Computed values

formula	space group	case	functional	remark	atomic volume [A^3/atom]
rhombohedral ordered BiTe0.5S0.5	R3m	-	DFT-HSE06	-	28.2
cubic ZrRhCo4	F-43m	-	DFT-HSE06	-	13.5
monoclinic ordered AgBSe0.5Te1.5	C2	+3% (001) biaxial strain	DFT (LDA)	-	22.0
tetragonal Y3Fe2Mg	P4/mmm	-	DFT-HSE06	doubtful: it relaxed to a cell whose proportions differ from the given one's by over 8%	24.6